Simulation summary

* GeSeS (space group P2_1/c), selenium-on-germanium antisite, in the growth limit that most favours this defect: r²SCAN+rVV10 with HSE06 band edges (remark: further charges may be stable) formation energy with the Fermi level at midgap 1.50 eV
* MgSb2O4 (space group P4_2/mbc), missing oxygen atom, Wyckoff position 8h (0.13, 0.4, 0): DD-RSH-CAM (remark: further charges may be stable) (2+/0) defect level above the top of the valence band 2.56 eV, (2+/0) defect level below the bottom of the conduction band 1.70 eV